Calculated properties

Task: estimate the SevenNet-l3i5+D3(BJ) (machine-learned potential) result for La2CCl2 (P-3m1, trigonal).
Answer: formation energy -1.5 eV per atom